Calculated properties

crystal  symmetry  theory  remark  magnetic moment [μ_B/atom]
O₅P₂  Fdd2, orthorhombic  HSE06  -  0.00
Ca2ScNbO6  R3  LDA  -  0.00
LaMg2Zn2  I4/mmm  GGA-PBEsol  -  0.00
AsHO₂  Pc, monoclinic  r2SCAN+D4  -  0.00
HSTl  Pmc2₁, orthorhombic  vdW-DF-cx  -  0.00
Li₃Pb  Fm3̄m, cubic  r²SCAN  -  0.00
B₂Os₂Y  Fddd, orthorhombic  r²SCAN  -  0.00
BPSe4  I222  rev-vdW-DF2  -  0.00
Ba₂La₂Sb₃  I2₁3, cubic  r²SCAN  -  0.14
Sn3TeSe5  P31m  r2SCAN+rVV10  -  0.00
ZrCl2  P63/mmc  r2SCAN+D4  -  0.00
ScPtCu4  F-43m  r²SCAN  -  0.00
B₃Ir₄Zn  Pmmm, orthorhombic  r²SCAN  -  0.00
AsHSr  R3m, rhombohedral  r²SCAN  -  0.00
HfN₃Ti₂  P3̄m1, trigonal  r²SCAN  -  0.00
CsNa₂PS₄  I4̄2m, tetragonal  r²SCAN  -  0.00
Al₂O₄Sr  I422, tetragonal  r²SCAN  -  0.00
BiPaO4  I41/amd  r²SCAN  -  0.00
Dy3CuGeS7  P63  r²SCAN  4f moments left out  0.00
BaF₄Pb  P4/mmm, tetragonal  HSE06  -  0.00
CO₄RbTl  Pm, monoclinic  r²SCAN  -  0.00
B₈BeLu₂Ni  Amm2, orthorhombic  r²SCAN  -  0.07
BiTe  Fm3̄m, cubic  r²SCAN  -  0.00
HfZrN2  P63/mmc  r²SCAN  -  0.00
Ba2AgF7  P-1  r2SCAN+rVV10  -  0.00
Ag₂Ca₃LiPb₃  P6̄m2, hexagonal  r²SCAN  -  0.00
GeLi₂O₄Sr  I4̄2m, tetragonal  HSE06  -  0.00
alpha-HgNa  -  r²SCAN  -  0.00
Zr2SnB2  P-6m2  GGA-PBEsol  -  0.00
ZrCoC2  Amm2  r²SCAN  -  0.00
CuS  Cm, monoclinic  r²SCAN  -  0.00
Cl₆Li₂Th  P3̄1m, trigonal  r2SCAN+U  -  0.00